First-principles data

At the r²SCAN+D4 level, Al6C3N2 (R-3m) shows a calculated E_gap (HOMO-LUMO) of 0.016 eV.

At the LC-ωPBE level, Zr-site Sr in orthorhombic perovskite calcium zirconate (sublattice concentration 1/8) shows a calculated E_gap (HOMO-LUMO) of 7.768 eV, a total spin moment ms of the cell of 2 μB and a largest single-site spin moment (m_max) of 0.824 μB.

At the optB88-vdW level, Cd4Hg2S3Se3 (Pmm2) shows a calculated E_gap (HOMO-LUMO) of 0.137 eV.

According to PBEsol, Se-site Cl (site 2 of 5) in ordered Hg0.4Zn0.6Se (Cm) (sublattice concentration 1/15) has a calculated E_gap (HOMO-LUMO) of 0.000 eV.

At the LDA level, Ga8P7As (R3) shows a calculated E_gap (HOMO-LUMO) of 0.061 eV.

At the r2SCAN level, a neutral Sr vacancy in PdSr2Ba6 (Fm-3m) (36 atoms per supercell) (remark: doubtful: the moment doesn't fit the electron count, so bands are partly filled on this k-mesh) shows a calculated E_gap (HOMO-LUMO) of 0.000 eV.

According to HSE06, Mg-site Te (site 2 of 2) in magnesium orthovanadate (Mg3V2O8) (Cmce) (sublattice concentration 1/6) has a calculated E_gap (HOMO-LUMO) of 1.250 eV, a total spin moment ms of the cell of 2 μB and a largest single-site spin moment (m_max) of 0.757 μB.

According to LDA, a neutral In vacancy (site 3 of 5) in ordered InP0.2As0.2Sb0.6 (Imm2) (30 atoms per supercell) has a calculated E_gap (HOMO-LUMO) of 0.000 eV.

At the optB88-vdW level, a neutral Te vacancy (site 1 of 2) in BaMo6Te6 (P-6) (26-atom cell) shows a calculated E_gap (HOMO-LUMO) of 0.000 eV.

According to LDA, a neutral Ge vacancy (site 2 of 6) in ordered Sn0.3125Ge0.375Si0.3125 (P1) (32 atoms per supercell) has a calculated E_gap (HOMO-LUMO) of 0.000 eV.

According to r²SCAN+D3(BJ), KGa (Pnma) has a calculated E_gap (HOMO-LUMO) of 0.000 eV.

At the HSE06 level, a neutral Se self-interstitial in WMnCu6Se8 (P-4m2) (32 atoms per supercell) shows a calculated E_gap (HOMO-LUMO) of 0.000 eV, a total spin moment ms of the cell of 6 μB and a largest single-site spin moment (m_max) of 4.103 μB.

According to DD-r²SCANH, a neutral Sc vacancy in ScAl4N5 (I-4m2) (50-atom cell) has a calculated E_gap (HOMO-LUMO) of 1.766 eV, a total spin moment ms of the cell of 3 μB and a largest single-site spin moment (m_max) of 0.568 μB.

At the HISS level, O-site Cl (site 1 of 2) in TaFeMg2O6 (R3) (dopant: Cl, 4.17%) (remark: not the ground state) shows a calculated E_gap (HOMO-LUMO) of 1.955 eV, a total spin moment ms of the cell of 19 μB and a largest single-site spin moment (m_max) of 4.212 μB.

According to HSE06, a neutral As vacancy (site 3 of 3) in AlGa6As7 (R3) (42 atoms per supercell) has a calculated E_gap (HOMO-LUMO) of 0.000 eV.

At the PBEsol+D3(BJ) level, GaHgSbTe (R3m) shows a calculated E_gap (HOMO-LUMO) of 0.000 eV.

According to PBEsol, ordered Cd0.875Zn0.125S0.875Te0.125 (R3m) has a calculated E_gap (HOMO-LUMO) of 0.000 eV.

According to WC, Ti-site Co in LT-PtTiGe (sublattice concentration 1/8) (remark: doubtful: the moment doesn't fit the electron count, so bands are partly filled on this k-mesh) has a calculated E_gap (HOMO-LUMO) of 0.000 eV.

At the LDA level, Ga2AlAsSb2 (P2) shows a calculated E_gap (HOMO-LUMO) of 0.104 eV.

At the HSE06 level, V substituting for Te (3-fold site) in GeAs2Te4 (R-3m) (1 in 16) (remark: doubtful: the moment doesn't fit the electron count, so bands are partly filled on this k-mesh) shows a calculated E_gap (HOMO-LUMO) of 0.000 eV, a total spin moment ms of the cell of 2.25 μB and a largest single-site spin moment (m_max) of 2.468 μB.

At the DD-RSH-CAM level, Al substituting for Zn in Cs2ZnP2Se6 (P-1) (1 in 4) shows a calculated E_gap (HOMO-LUMO) of 1.763 eV, a total spin moment ms of the cell of 1 μB and a largest single-site spin moment (m_max) of 0.250 μB.

At the HSE06 level, a neutral Se vacancy in Ag2KSbSe4 (I-42m) (32 atoms per supercell) shows a calculated E_gap (HOMO-LUMO) of 1.078 eV.

At the HSE06 level, a neutral Cl interstitial in CsCaMnCl6 (C2) (27-atom cell) shows a calculated E_gap (HOMO-LUMO) of 1.420 eV, a total spin moment ms of the cell of 11 μB and a largest single-site spin moment (m_max) of 3.840 μB.

At the PBEsol level, a neutral Pb self-interstitial in OsPbBaO6 (P312) (27 atoms per supercell) shows a calculated E_gap (HOMO-LUMO) of 0.041 eV.

At the HSE06 level, Sn substituting for Al (site 1 of 2) in Zn3Al2Se6 (R3) (1 in 8) shows a calculated E_gap (HOMO-LUMO) of 0.677 eV, a total spin moment ms of the cell of 1 μB and a largest single-site spin moment (m_max) of 0.174 μB.

According to PBE0, a neutral Al vacancy (site 3 of 4) in Al4GaScN6 (P3m1) (36 atoms per supercell) has a calculated E_gap (HOMO-LUMO) of 1.878 eV, a total spin moment ms of the cell of 3 μB and a largest single-site spin moment (m_max) of 0.594 μB.

According to r2SCAN, Al2In5P5Sb2 (R3m) has a calculated E_gap (HOMO-LUMO) of 0.000 eV.

According to rVV10, Pt2SnTiS8 (P2/m) has a calculated E_gap (HOMO-LUMO) of 0.000 eV.

According to HSE06, As-site Pb in Nb5TaAsP5 (P1) (sublattice concentration 1/4) has a calculated E_gap (HOMO-LUMO) of 0.000 eV.

According to DD-r²SCANH, In substituting for Hf in HfV2MoO10 (Pmn21) (1 in 4) has a calculated E_gap (HOMO-LUMO) of 2.826 eV, a total spin moment ms of the cell of 1 μB and a largest single-site spin moment (m_max) of 0.545 μB.

According to HSE06+D3(BJ), Se-site As (site 1 of 3) in Sn3ZrSe8 (P2/m) (sublattice concentration 1/16) has a calculated E_gap (HOMO-LUMO) of 0.000 eV.

According to HSE06+D3(BJ), BiSb11Te12 (P-3m1) (mid pair) (remark: doubtful: the k-points may have missed a band edge, or a crossing of bands) has a calculated E_gap (HOMO-LUMO) of 0.041 eV.